DFT results

r2SCAN+rVV10 gives a short-circuited TiN(111)/Hf₀.₅Zr₀.₅O₂(001)/TiN(111) capacitor with a polar Pca2_1 film and Ti-terminated electrodes (8 cation planes thick, ordered alloy, rock-salt TiN strained to fit the film, single domain, polarization counted from cubic fluorite, with Si in place of all the outermost cations at its top interface, polarized toward the top interface) (remark: not checked against measurements; an interface reacted; the reference film became distorted at an interface) a ΔΦBn (top interface, vs. stoichiometric interface) of 0.01 eV.
PBEsol on r2SCAN+rVV10 geometries predicts that a zero-bias MIM junction of FE Hf₀.₅Zr₀.₅O₂(111) (Pca2_1) with Ru(0001) on both sides (6 cation planes thick, ordered alloy, hcp Ru strained to fit the film, abrupt single-domain model, polarization counted from cubic fluorite, with Sn in place of all the outermost cations at its top interface, polarized toward the top interface) (remark: not checked against measurements) has a ΔΦBn (top interface, vs. stoichiometric interface) of 0.16 eV.
r2SCAN+rVV10 predicts that wurtzite Al₀.₆₇Sc₀.₃₃N(0001) sandwiched between short-circuited Ru(0001) electrodes (8 cation planes thick, ordered alloy with zigzag chains of the rarer cation, hcp Ru strained to fit the film, abrupt single-domain model, with 1/3 N added for each outermost cation at its top interface, polarized toward the top interface) (remark: not checked against measurements) has a ΔΦBn (top interface, vs. stoichiometric interface) of 0.15 eV.
TASK on r2SCAN+rVV10 geometries predicts that a polar o-phase (Pca21) Hf₀.₅Zr₀.₅O₂ (001) layer between two grounded Si-terminated CoSi₂ (001) contacts (8 cation planes thick, ordered alloy, fluorite-type CoSi2 strained to fit the film, abrupt single-domain model, polarization counted from cubic fluorite, with 1/2 N added for each outermost cation at its top interface, polarized toward the top interface) (remark: not checked against measurements; the electrode is strained by up to 5.1%) has a ΔΦBn (top interface, vs. stoichiometric interface) of -0.58 eV.
TASK on r2SCAN+rVV10 geometries predicts that a shorted capacitor of polar (Pca21) ZrO2 (111) between Ru(0001) electrodes (6 cation planes thick, hcp Ru strained to fit the film, abrupt single-domain model, polarization counted from cubic fluorite, with 1 O added for each outermost cation at its top interface, polarized away from the top interface) (remark: not checked against measurements) has a ΔΦBn (top interface, vs. stoichiometric interface) of 0.99 eV.
r2SCAN+rVV10 gives a zero-bias MIM junction of FE Hf₀.₅Zr₀.₅O₂(001) (Pca2_1) with Mo(110) on both sides (8 cation planes thick, ordered alloy, bcc Mo strained to fit the film, abrupt single-domain model, polarization counted from cubic fluorite, with Zr in place of all the outermost cations at its top interface, polarized away from the top interface) (remark: not checked against measurements) a ΔΦBn (top interface, vs. stoichiometric interface) of 0.24 eV.
LDA on r2SCAN+rVV10 geometries predicts that a shorted Hf₀.₅Zr₀.₅O₂-based FeCAP (Pca21 phase, (111) orientation) with Ir(111) electrodes (6 cation planes thick, ordered alloy, fcc Ir strained to fit the film, abrupt single-domain model, polarization counted from cubic fluorite, with 1/2 F added for each outermost cation at its top interface, polarized away from the top interface) (remark: not checked against measurements) has a ΔΦBn (top interface, vs. stoichiometric interface) of 0.20 eV.
RPBE on r2SCAN+rVV10 geometries predicts that the short-circuited TiN(111)/wz-AlN(0001)/TiN(111) heterostructure with each electrode terminated by its Ti plane (8 cation planes thick, rock-salt TiN strained to fit the film, abrupt single-domain model, with 1/3 N added for each outermost cation at its top interface, polarized toward the top interface) (remark: not checked against measurements; sensitive to spin in the reference capacitor) has a ΔΦBn (top interface, vs. stoichiometric interface) of 0.50 eV.
r2SCAN+rVV10 gives a shorted capacitor of wurtzite Al0.67Sc0.33N (0001) between Pt(111) electrodes (8 cation planes thick, ordered alloy with zigzag chains of the rarer cation, fcc Pt strained to fit the film, abrupt single-domain model, with Ga in place of all the outermost cations at its top interface, polarized toward the top interface) (remark: not checked against measurements) a ΔΦBn (top interface, vs. stoichiometric interface) of 0.07 eV.
RPBE on r2SCAN+rVV10 geometries gives the short-circuited TiN(111)/wz-Al₀.₆₇Sc₀.₃₃N(0001)/TiN(111) heterostructure with each electrode terminated by its Ti plane (8 cation planes thick, ordered alloy with zigzag chains of the rarer cation, rock-salt TiN strained to fit the film, single domain, with 1/3 O added for each outermost cation at its top interface, polarized away from the top interface) (remark: not checked against measurements; the electrode is strained by up to 5.6%; an interface reacted; sensitive to spin; carriers spilled into the film in r2SCAN+rVV10, so barriers and fields reflect a pinned band edge, not the interface) a ΔΦBn (top interface, vs. stoichiometric interface) of -0.88 eV.
r2SCAN+rVV10 predicts that a zero-bias MIM junction of FE Hf₀.₅Zr₀.₅O₂(001) (Pca2_1) with W(110) on both sides (thickness 8 cation planes, ordered alloy, bcc W at the film's in-plane lattice, abrupt single-domain model, polarization from the cubic fluorite reference, at the top interface outermost cations entirely Nb plus 1/2 O per outermost cation, P pointing down, away from the top interface) (remark: not checked against measurements) has a ΔΦBn (top interface, vs. stoichiometric interface) of 0.14 eV.
r2SCAN+rVV10 predicts that a wurtzite Al₀.₆₇Sc₀.₃₃N(0001) film sandwiched between two Mo(110) electrodes under short-circuit boundary conditions (8 cation planes thick, ordered alloy with zigzag chains of the rarer cation, bcc Mo strained to fit the film, abrupt single-domain model, with 1/3 N added for each outermost cation at its top interface, polarized toward the top interface) (remark: not checked against measurements) has a ΔΦBn (top interface, vs. stoichiometric interface) of 0.15 eV.